{"formula": "TiTaNbCo₉", "sg": "P4mm, #99", "case": "+1.6% (001) biaxial strain", "xc": "GGA-PBEsol", "average DOS within approximately ±0.4 eV of the Fermi level [states/eV per atom]": 1.189, "average in-plane normal stress (+ tensile, − compressive) [GPa]": 5.764}
{"formula": "TlPbI₃", "sg": "Cmcm, #63", "case": "sheared by +3% between the [001] and [100] axes", "xc": "GGA-PBE", "average ε∞": 6.191, "static refractive index n(0) averaged over directions": 2.488}
{"formula": "rutile TiO₂", "sg": "P4₂/mnm, #136", "case": "[100] axis strained by +2%, remaining dimensions unchanged", "xc": "revPBE", "ΔE vs. the undeformed cell [meV/atom]": 3.199, "σ_uniaxial (tensile > 0) [GPa]": 4.673}
{"formula": "TiTaRuCo5", "sg": "Pmm2", "xc": "r²SCAN", "longest Ti–neighbour distance in the first coordination sphere [Å]": 2.592}
{"formula": "Pb₃HfNb₂O₉", "sg": "Cmmm, #65", "case": "+0.5% (001) biaxial strain", "xc": "GGA-PBEsol", "V/N [A^3/atom]": 13.5}
{"formula": "Ti₂CO₂", "sg": "I4̄m2, #119", "xc": "r²SCAN", "theoretical lowest direct bandgap [eV]": 1.269}
{"formula": "Sb₂O₃", "sg": "Fdd2, #43", "xc": "LDA", "theoretical bandgap [eV]": 2.68, "observed": "Sb2O3 (senarmontite, Fd-3m): band gap = 4.2 eV"}
{"formula": "AlSb", "sg": "Pmmn, #59", "case": "+0.8% (100) biaxial strain", "xc": "GGA-PBE", "average DOS within approximately ±0.2 eV of the Fermi level [states/eV per atom]": 0.500, "avg. Fermi velocity vF [10⁵ m/s]": 7.346, "ΔE vs. the undeformed cell [meV/atom]": 0.843, "average in-plane normal stress (+ tensile, − compressive) [GPa]": 0.611}
{"formula": "8H-ZnS", "case": "(0001) plane strained biaxially by -4.5%, remaining dimensions unchanged", "xc": "GGA-PBEsol", "static relative permittivity": 8.2, "observed": "unstrained ZnS (phase not stated): static permittivity = 8.6"}
{"formula": "WTiO₄", "sg": "Cmmm, #65", "case": "7.5 GPa", "xc": "GGA-PBEsol", "V/N [A^3/atom]": 10.5}
{"formula": "GaAlNAs", "sg": "R3m, #160", "xc": "r²SCAN", "formation energy from the elements [eV per atom]": -0.37}
{"formula": "PbGeSSe", "sg": "Pmc21", "xc": "GLLB-SC", "remark": "doubtful", "electron band mass [m_0]": 0.25}